formula & symmetry & case & theory & remark & result \\
\hline
Hg4Zn3Se2Te5 & R3m & +1.5% shear strain between [1-100] and [0001] & BEEF-vdW & - & E_strained − E_unstrained 0.288 meV per atom; σ_shear 0.191 GPa \\
ZrRh₆Al & P4/mmm & (001) biaxial strain, ε_∥ = +2%, ε_⊥ = 0 & SevenNet-0 (machine-learned potential) & - & E_strained − E_unstrained 14.62 meV per atom; average in-plane stress (tensile positive) 7.592 GPa \\
Ni₁₀HgAu & C2/m & [010]–[100] shear strain: +4.5% & DFT-r2SCAN & doubtful & E_strained − E_unstrained 8.585 meV per atom; σ_shear 5.128 GPa \\
WNi₂ & Cmcm & (001) biaxial strain, ε_∥ = +2%, ε_⊥ = 0 & MACE-MPA-0 (machine-learned potential) & - & E_strained − E_unstrained 17.14 meV per atom; average in-plane stress (tensile positive) 10.51 GPa \\
L12 Ag₃In & - & under uniaxial strain of +3.6% in the [111] direction & PET-OMat-S (machine-learned potential) & - & E_strained − E_unstrained 5.486 meV per atom; applied uniaxial stress (σ > 0 for tension) 2.407 GPa \\
Sr₂CdGeN & P2₁/m & (001) plane strained biaxially by -3% & DFT-PBEsol & doubtful & E_strained − E_unstrained 14.15 meV per atom \\
Cu₂SnTe₃ & Cmc2₁ & (001) plane strained biaxially by -2% & MACE-MPA-0 (machine-learned potential) & - & E_strained − E_unstrained 5.789 meV per atom; average in-plane stress (tensile positive) -1.607 GPa \\
TiNbW₂Al₁₂ & Pmmm & under uniaxial strain of +1% in the [100] direction & PET-OMAD-S (machine-learned potential) & - & E_strained − E_unstrained 0.605 meV per atom; applied uniaxial stress (σ > 0 for tension) 1.249 GPa \\
Ag₄Au₅Zn & P2/m & +1% uniaxial deformation along [100], cell otherwise fixed & PET-MAD-S 1.6 (machine-learned potential) & - & E_strained − E_unstrained 0.722 meV per atom; applied uniaxial stress (σ > 0 for tension) 1.319 GPa \\
TaMo₁₅ & Pm3̄m & (001) plane strained biaxially by +0.5% & SevenNet-0 (machine-learned potential) & - & E_strained − E_unstrained 0.554 meV per atom; average in-plane stress (tensile positive) 1.073 GPa \\
Mo4WAl & C2/m & +1% biaxial strain in the (001) plane & EAM (force field) & - & E_strained − E_unstrained 3.731 meV per atom; average in-plane stress (tensile positive) 3.710 GPa \\
PdAu₄Ag₃ & I4/mmm & (001) plane strained biaxially by -1.2% & EAM (force field) & - & E_strained − E_unstrained 1.793 meV per atom; average in-plane stress (tensile positive) -1.501 GPa \\
Al₃B₄P₅As₂ & Imm2 & (010) biaxial strain, ε_∥ = +1.5%, ε_⊥ = 0 & rMS-RPBEl & - & E_strained − E_unstrained 6.430 meV per atom; average in-plane stress (tensile positive) 4.228 GPa \\
ordered Cd₀.₆Zn₀.₄Te & Cm & (100) plane strained biaxially by +0.8% & DFT-PBEsol & - & E_strained − E_unstrained 0.800 meV per atom; average in-plane stress (tensile positive) 0.574 GPa \\
TiV₃C₃ & R3m & (0001) plane strained biaxially by +3% & CHGNet 0.3.0 (machine-learned potential) & - & E_strained − E_unstrained 17.93 meV per atom; average in-plane stress (tensile positive) 9.036 GPa \\
Fe₃Co₄Ni₅ & Pmm2 & (001) plane strained biaxially by +0.5% & EAM (force field) & - & E_strained − E_unstrained 0.168 meV per atom; average in-plane stress (tensile positive) 0.587 GPa \\
IrAgCu₂Al₄ & P3m1 & under uniaxial strain of +1.6% in the [0001] direction & MACE-MPA-0 (machine-learned potential) & - & E_strained − E_unstrained 2.078 meV per atom; applied uniaxial stress (σ > 0 for tension) 2.632 GPa \\
AgSnTlS3 & Cmcm & +1.6% biaxial strain in the (001) plane & DFT-PBEsol & - & E_strained − E_unstrained 1.202 meV per atom; average in-plane stress (tensile positive) 0.662 GPa \\
ZrMoWO₈ & Cm & under uniaxial strain of +0.75% in the [010] direction & DFT-PBEsol & - & E_strained − E_unstrained 0.310 meV per atom; applied uniaxial stress (σ > 0 for tension) 0.693 GPa \\
wolframite indium orthoniobate & - & (001) biaxial strain, ε_∥ = +2%, ε_⊥ = 0 & DFT-HSE06 & doubtful: two programs disagree under PBEsol & E_strained − E_unstrained 10.72 meV per atom \\
Hf₄SnS₃Se₇ & P3m1 & under uniaxial strain of +1.6% in the [11̄00] direction & rev-vdW-DF2 & - & E_strained − E_unstrained 2.099 meV per atom; applied uniaxial stress (σ > 0 for tension) 1.784 GPa \\
BaSe2Mo2O11 & Cmc21 & +2.25% biaxial strain in the (010) plane, other dimensions held & DFT-PBEsol & - & E_strained − E_unstrained 6.063 meV per atom; average in-plane stress (tensile positive) 3.075 GPa \\
Ta₈Nb₃ & C2/m & (001) plane strained biaxially by -2% & SevenNet-l3i5 (machine-learned potential) & - & E_strained − E_unstrained 4.964 meV per atom; average in-plane stress (tensile positive) -2.311 GPa \\
chi-WCo₃ & - & (101̄0) biaxial strain, ε_∥ = +1.6%, ε_⊥ = 0 & DFT-HSE06 & doubtful & E_strained − E_unstrained 3.585 meV per atom; average in-plane stress (tensile positive) 0.583 GPa \\